Simulation summary

formula, space group, case, experiment, functional, remark, formation energy per atom [eV atom⁻¹]
Hf3S5Te, P3m1, -, -, LDA, doubtful: it includes the strain energy of another functional's geometry, -1.54
CrNi6Al, P4/mmm, -, -, MACE-MPA-0 (machine-learned potential), -, -0.23
MgCdGe2As4, C2, C2 ordering, -, r²SCAN, -, -0.26
Cd2HgZnSe4, Pm, -, -, MACE-MPA-0 (machine-learned potential), -, -0.54
C3H20N4Te10, Fmm2, -, -, LDA, doubtful: it includes the strain energy of another functional's geometry, 0.01
HgZn3S4, R3m, -, -, PET-OMat-S (machine-learned potential), -, -0.62
MgCu2Zn3Si2, P3m1, -, -, OFR2, doubtful: it includes the strain energy of another functional's geometry, 0.07
Mn3PtN, P-4m2, -, -, HSE, doubtful: it includes the strain energy of another functional's geometry, -0.42
TaFe4Zn, F-43m, -, -, HSE, doubtful, 0.08
Na2SnMoN4, I-4, -, -, LDA, doubtful: it includes the strain energy of another functional's geometry, -0.43
KNa2Au3AsP, P1, -, -, GGA-PBEsol, -, -0.41
VSn4S6Se4, P3m1, -, -, HSE06+D3(BJ), -, -0.60
Nb3Mo3GaGe, R3, -, -, r2SCAN+rVV10, -, -0.30
HgMg4Se2Te3, R3m, -, -, r²SCAN, -, -1.00
LiCdBN2, I-4m2, -, -, RPA@r2SCAN, -, -0.46
HfIrSi, P-62m, -, -, GGA-PBEsol, -, -1.11
TiCrFe2Ir2Al2, P-4m2, -, -, mBEEF, not the ground state; doubtful: it includes the strain energy of another functional's geometry, -0.61
MnFe2Al, P4/mmm, -, -, HSE, doubtful, -0.08
LaCrH6, R-3m, -, -, RPA@r2SCAN, not the ground state, -0.19
CdGe2O2Cl2, C2/m, -, -, r2SCAN+rVV10, -, -1.23
Cr2P2O7, P21/c, -, -, r²SCAN, -, -2.29
Ag5PdSn2, R3m, -, -, AM05, doubtful: it includes the strain energy of another functional's geometry, -0.12
ZnIn3AsSe4, P1, -, -, r²SCAN, -, -0.67
CaTiMnP2, I-4m2, -, -, PET-OMat-S (machine-learned potential), doubtful: it relaxed to a cell whose proportions differ from the given one's by over 8%, -0.91
KGaOSe, Pmm2, -, -, r2SCAN+D4, doubtful: it includes the strain energy of another functional's geometry, -1.29
HfWSi2C4, P3m1, "P3m1 configuration, 30% heteroatomic pairs", -, HSE, doubtful: it includes the strain energy of another functional's geometry, 0.14
Cs2RbScF6, Fm-3m, -, -, PET-MAD-S 1.6 (machine-learned potential), -, -3.60
CaTiBr5, C2/c, -, -, LDA, doubtful: it includes the strain energy of another functional's geometry, -1.75
Ta4C3P, R-3m, -, -, HSE, -, -0.70
PuSb, P4/mmm, -, PuSb (Fm-3m): formation enthalpy = -150 kJ/mol (298 K), LDA, -, -0.56
BaNbP2, R-3m, -, -, r²SCAN, -, -0.94
Sc2Ir3Sn2, R3m, -, -, optB88-vdW, doubtful: it includes the strain energy of another functional's geometry, -0.63